Simulation summary

In₅PAs₂Sb₂ (#44), (100) surface plane, 8.8 Å slab | DFT (r2SCAN) | average nearest-neighbor distance ⟨d_NN⟩: 2.633 angstrom | geometric slab thickness excluding atomic radii: 7.611 angstrom | shortest interatomic distance: 2.525 angstrom
BaPdNiZn intermetallic (#160) | SevenNet-0 (machine-learned potential) | lowest zone-center optical phonon frequency (negative if imaginary): 56.53 cm-1
Zr₂PtNi₂ intermetallic (#127), Au_Pt defect, substitution level 1/6 | DFT (r2SCAN) | DOS within ~0.4 eV of E_F: 0.640 states/eV per atom
tetragonal strontium cobalt tungstate, (100) surface plane, 11.0 Å slab | DFT (PBEsol) (remark: not the ground state) | γ_surf: 1.1 J m-2
Ag₂CuSnSe₄ (silver copper tin selenide) (#82), (100) surface plane, 11.7 Å slab | HSEsol (remark: doubtful: it includes the strain energy of another functional's geometry) | γ_surf: 0.5 J m-2
Zr₄Ta₂C₅ (zirconium tantalum carbide) (#12), (010) surface plane, 9.7 Å slab | MACE-MPA-0 (machine-learned potential) | γ_surf: 3.2 J m-2
Ba₂SrCaS₄ (barium strontium calcium sulfide) (#10), As_S defect (next to 3 Ba, 1 Ca and 2 Sr), substitution level 1/16 | r2SCAN+D4 | total spin magnetic moment of the cell: 1 μB | largest local spin magnetic moment μ_spin: 0.588 μB
Pt₂BiSe₃ (platinum bismuth selenide) (#166), In_Bi defect, substitution level 1/4 | rVV10 | energy of substitution: -0.6 eV
FrAsH (#12) | r2SCAN+SOC | theoretical bandgap energy: 0.7 eV
cubic barium stannate (#221) | DFT-LDA | theoretical max. energy gap near E_F: 0.429 eV | theoretical energy of the lowest unoccupied state relative to the highest occupied state: 0.429 eV [measured: band gap = 3.1 eV (perovskite)]
Mn2Pt6Ni (Fmmm), (001) surface, 11.6 Å film | PBEsol+DMFT (remark: not the ground state) | maximum dynamically screened moment of a d shell in the paramagnetic state: 4.068 μB | largest equal-time local magnetic moment of any d shell: 4.157 μB
LaPd₄Ga intermetallic (#65), In_Ga defect, substitution level 1/6 | HSEsol | DOS within ~0.4 eV of E_F: 0.264 states/eV per atom
Ti₄CuNi intermetallic (#123) | DFT (r2SCAN) | stiffness matrix element C33: 173.0 GPa | stiffness matrix element C44: 83.82 GPa | Voigt-Reuss-Hill Poisson ratio ν_VRH: 0.311 | longitudinal acoustic velocity (polycrystalline average): 6.177 km s⁻¹ | transverse acoustic velocity v_T in polycrystalline form: 3.232 km s⁻¹ | Debye temperature (elastic): 438.0 K
V4Pt5Au (P4/mmm), (110) surface, 5.7 Å film | DFT (r2SCAN) | DOS within ~0.2 eV of E_F: 0.905 states/eV per atom
MoOI₄ (#87) | vdW-DF3-opt2 | theoretical bandgap energy: 0.0 eV
Zr3Ti3Sn2Si (P-62m) | r2SCAN+D3(BJ)-ATM | DOS within ~0.4 eV of E_F: 0.556 states/eV per atom